First-principles data

substitutional Cu at the Si site 0.3 Å below the Ni/Si-terminated NiSi(111) surface (lattice constants ordered b < a < c) was studied in r2SCAN+rVV10 on rescaled rev-vdW-DF2 geometries (remark: the same calculation in rev-vdW-DF2 missed its lab check on pure metals), where its substitutional energy of Cu at the Si site (μ_Cu and μ_Si from the pure solids) equals 1.20 eV and its ΔE_seg (this site minus the equivalent site at 4.9 Å depth) equals -0.08 eV.

Within r2SCAN with HSE06 band edges, a Ti atom occupying an In lattice site in wurtzite InN (each chemical potential set to the energy per atom of the pure element) (remark: an unsure finite-size correction; not checked against measurements) is found to have a defect formation energy E^f for a mid-gap Fermi level of -4.60 eV and a preferred defect charge q with the electron chemical potential at mid-gap of 1 e.

A Zn atom (bonded to 4 O; 3.55 Å from the defect) at interstitial H (charge -1; as H on metal; nearest metals In at 1.9 Å, Ga at 2.0 Å, Ga at 2.1 Å, Ga at 2.8 Å and Zn at 3.4 Å) in amorphous In-Ga-Zn oxide (In:Ga:Zn = 4:2:3) was studied in DFT (r2SCAN) (remark: not checked against measurements; a learned potential made the glass; usually not the lowest form at this charge; without the cell's charged background, about 0.2 eV higher per unit of positive charge; with the core hole its sign may differ), where its Zn 1s binding energy shift without final-state effects, relative to the Zn average in the defect-free film equals -0.04 eV and its ΔEB(Zn 1s, initial state) with respect to the same site in the defect-free cell equals -0.07 eV.

Within DFT (r2SCAN), Ru (P63/mmc) (tensile axis ∥ [0001], all other σij = 0) (remark: past the first instability in r2SCAN) is found to have a tensile Cauchy stress σ at a strain of 22.5% of 51.3 GPa.